DFT results

Q: What does PBEsol on HSE06 bands + spin-orbit coupling give for ScInN₂ (space group P3m1, #156)?
A: The 300 K ab-plane hole mobility μh is 24.66 cm²/Vs, the hole mobility parallel to c at room temperature is 0.225 cm²/Vs, the μp (∥ strained plane, avg., 300 K) is 24.66 cm²/Vs and the μh (300 K, perpendicular to the strained plane) is 0.225 cm²/Vs.

Q: What does PBEsol on HSE06 bands + spin-orbit coupling give for GaAl3N4 (space group P-4m2)?
A: The 300 K ab-plane hole mobility μh is 36.29 cm²/Vs, the hole mobility parallel to c at room temperature is 22.71 cm²/Vs, the longitudinal hole mobility μh (along the stress, T = 300 K) is 22.71 cm²/Vs and the average hole mobility perpendicular to the stress at room temperature is 36.29 cm²/Vs.

In the lab, Al0.5Ga0.5N (alloy, wurtzite, P63mc) shows a hole mobility of 2.7 cm²/(V s) (film, 2.2e+17 carriers per cm³, p-type, Mg-doped, on AlN/sapphire template).
Task: estimate the PBEsol on HSE06 bands + spin-orbit coupling result for GaAlN2 (space group R-3m).
Answer: 300 K ab-plane hole mobility μh 40.29 cm²/Vs, hole mobility parallel to c at room temperature 45.71 cm²/Vs, μp (∥ strained plane, avg., 300 K) 43.00 cm²/Vs and μh (300 K, perpendicular to the strained plane) 40.29 cm²/Vs

Experimentally, ZnS (phase not stated) has a hole mobility of 10 cm²/(V s) (300 K, high purity). Experimentally, ZnS (β, zincblende, F-43m) has a hole mobility of 10 cm²/(V s).
Q: What does PBEsol on HSE06 bands + spin-orbit coupling give for hexagonal zinc sulphide?
A: The 300 K ab-plane hole mobility μh is 45.98 cm²/Vs, the hole mobility parallel to c at room temperature is 30.75 cm²/Vs, the longitudinal hole mobility μh (along the stress, T = 300 K) is 30.75 cm²/Vs and the average hole mobility perpendicular to the stress at room temperature is 45.98 cm²/Vs.

As measured, GaN (P63mc) has a hole mobility of 10 cm²/(V s).
Task: estimate the PBEsol on HSE06 bands + spin-orbit coupling result for wurtzite gallium(III) nitride.
Answer: 300 K ab-plane hole mobility μh 65.09 cm²/Vs, hole mobility parallel to c at room temperature 49.62 cm²/Vs, μp (∥ strained plane, avg., 300 K) 65.09 cm²/Vs and μh (300 K, perpendicular to the strained plane) 49.62 cm²/Vs

Task: estimate the PBEsol on HSE06 bands + spin-orbit coupling result for ZnGeN₂ (zinc germanium nitride) (space group R3̄m, #166) (remark: doubtful).
Answer: 300 K ab-plane hole mobility μh 52.44 cm²/Vs, hole mobility parallel to c at room temperature 91.09 cm²/Vs, μp (∥ strained plane, avg., 300 K) 52.44 cm²/Vs and μh (300 K, perpendicular to the strained plane) 91.09 cm²/Vs

Q: What does PBEsol on HSE06 bands + spin-orbit coupling give for ZnSiN2 (space group R-3m) (remark: doubtful)?
A: The 300 K ab-plane hole mobility μh is 43.15 cm²/Vs, the hole mobility parallel to c at room temperature is 87.58 cm²/Vs, the μp (∥ strained plane, avg., 300 K) is 65.36 cm²/Vs and the μh (300 K, perpendicular to the strained plane) is 43.15 cm²/Vs.

Q: What does PBEsol on HSE06 bands + spin-orbit coupling give for BeZnSeTe (space group P3m1, #156)?
A: The 300 K ab-plane hole mobility μh is 277.8 cm²/Vs, the hole mobility parallel to c at room temperature is 91.48 cm²/Vs, the μp (∥ strained plane, avg., 300 K) is 277.8 cm²/Vs and the μh (300 K, perpendicular to the strained plane) is 91.48 cm²/Vs.

Q: What does PBEsol on HSE06 bands + spin-orbit coupling give for AgAlS₂ (silver aluminium sulfide) (space group P3m1, #156)?
A: The 300 K ab-plane hole mobility μh is 13.46 cm²/Vs, the hole mobility parallel to c at room temperature is 10.16 cm²/Vs, the longitudinal hole mobility μh (along the stress, T = 300 K) is 10.16 cm²/Vs and the average hole mobility perpendicular to the stress at room temperature is 13.46 cm²/Vs.

Q: What does PBEsol on HSE06 bands + spin-orbit coupling give for rhombohedral aluminium carbide?
A: The 300 K ab-plane hole mobility μh is 28.26 cm²/Vs, the hole mobility parallel to c at room temperature is 10.95 cm²/Vs, the μp (∥ strained plane, avg., 300 K) is 28.26 cm²/Vs and the μh (300 K, perpendicular to the strained plane) is 10.95 cm²/Vs.

In the lab, InN (P63mc) shows a hole mobility of 30 cm²/(V s) (wurtzite, 300 K).
Q: What does PBEsol on HSE06 bands + spin-orbit coupling give for wurtzite indium(III) nitride?
A: The 300 K ab-plane hole mobility μh is 55.61 cm²/Vs, the hole mobility parallel to c at room temperature is 41.76 cm²/Vs, the μp (∥ strained plane, avg., 300 K) is 55.61 cm²/Vs and the μh (300 K, perpendicular to the strained plane) is 41.76 cm²/Vs.

Q: What does PBEsol on HSE06 bands + spin-orbit coupling give for BeHgS2 (space group R3m)?
A: The 300 K ab-plane hole mobility μh is 29.09 cm²/Vs, the hole mobility parallel to c at room temperature is 19.02 cm²/Vs, the longitudinal hole mobility μh (along the stress, T = 300 K) is 19.02 cm²/Vs and the average hole mobility perpendicular to the stress at room temperature is 29.09 cm²/Vs.

Measurements on BN (cubic, F-43m) find a hole mobility of 500 cm²/(V s) (300 K, p-type, acceptor concentration 5e18 cm-3), a hole mobility of 500 cm²/(V s) (5e+18 carriers per cm³, Hall mobility, p-type) and a hole mobility of 500 cm²/(V s) (300 K).
Q: What does PBEsol on HSE06 bands + spin-orbit coupling give for BN (space group P-6m2)?
A: The 300 K ab-plane hole mobility μh is 133.3 cm²/Vs, the hole mobility parallel to c at room temperature is 8.709 cm²/Vs, the μp (∥ strained plane, avg., 300 K) is 133.3 cm²/Vs and the μh (300 K, perpendicular to the strained plane) is 8.709 cm²/Vs.

When AlN (P63mc) is measured, the hole mobility is 14 cm²/(V s) (298 K) and the hole mobility is 14 cm²/(V s) (wurtzite, 300 K, intrinsic).
Q: What does PBEsol on HSE06 bands + spin-orbit coupling give for wurtzite aluminum nitride?
A: The 300 K ab-plane hole mobility μh is 26.52 cm²/Vs, the hole mobility parallel to c at room temperature is 153.4 cm²/Vs, the longitudinal hole mobility μh (along the stress, T = 300 K) is 26.52 cm²/Vs and the average hole mobility perpendicular to the stress at room temperature is 89.94 cm²/Vs.

Q: What does PBEsol on HSE06 bands + spin-orbit coupling give for Zn₂STe (space group P4̄m2, #115)?
A: The 300 K ab-plane hole mobility μh is 222.8 cm²/Vs, the hole mobility parallel to c at room temperature is 106.0 cm²/Vs, the μp (∥ strained plane, avg., 300 K) is 222.8 cm²/Vs and the μh (300 K, perpendicular to the strained plane) is 106.0 cm²/Vs.

Q: What does PBEsol on HSE06 bands + spin-orbit coupling give for GaAlP₂ (space group P3m1, #156) (remark: doubtful)?
A: The 300 K ab-plane hole mobility μh is 192.4 cm²/Vs.

Q: What does PBEsol on HSE06 bands + spin-orbit coupling give for AlBAs₂ (space group P4̄m2, #115)?
A: The 300 K ab-plane hole mobility μh is 874.4 cm²/Vs and the longitudinal hole mobility μh (along the stress, T = 300 K) is 874.4 cm²/Vs.

Task: estimate the PBEsol on HSE06 bands + spin-orbit coupling result for AlB₂N₃ (space group I4̄m2, #119).
Answer: 300 K ab-plane hole mobility μh 87.57 cm²/Vs, hole mobility parallel to c at room temperature 66.45 cm²/Vs, μp (∥ strained plane, avg., 300 K) 87.57 cm²/Vs and μh (300 K, perpendicular to the strained plane) 66.45 cm²/Vs

Task: estimate the PBEsol on HSE06 bands + spin-orbit coupling result for GaB₂N₂P (space group I4̄m2, #119).
Answer: 300 K ab-plane hole mobility μh 264.8 cm²/Vs, hole mobility parallel to c at room temperature 141.0 cm²/Vs, μp (∥ strained plane, avg., 300 K) 264.8 cm²/Vs and μh (300 K, perpendicular to the strained plane) 141.0 cm²/Vs

As measured, Ga0.5In0.5P (alloy, F-43m) has a hole mobility of 40 cm²/(V s) (1e+18 carriers per cm³, 300 K, p-type, Zn-doped).
Q: What does PBEsol on HSE06 bands + spin-orbit coupling give for InGaP₂ (space group P3m1, #156)?
A: The 300 K ab-plane hole mobility μh is 208.6 cm²/Vs, the hole mobility parallel to c at room temperature is 110.5 cm²/Vs, the longitudinal hole mobility μh (along the stress, T = 300 K) is 110.5 cm²/Vs and the average hole mobility perpendicular to the stress at room temperature is 208.6 cm²/Vs.